| Crystal | Method | Result |
|---|---|---|
| CHNH2 on Al/Cu-terminated η2-CuAl(001) (axis setting b < c < a) | rev-vdW-DF2 | shortest interfacial C–Al bond, adsorbate C to surface Al 2.04 Å; shortest interfacial N–Al bond, adsorbate N to surface Al 2.07 Å; adsorbate C–H bond length 1.11 Å; adsorbate C–N bond length 1.53 Å; adsorbate N–H bond length 1.03 Å |
| adsorbed CH2CH on the Al-terminated ZrAl3(110) slab in the D0₂₃ structure | rev-vdW-DF2 | shortest interfacial C–Al bond, adsorbate C to surface Al 2.02 Å; longest C-H bond length in the adsorbate 1.10 Å; length of the C–C bond in the adsorbed state 1.39 Å |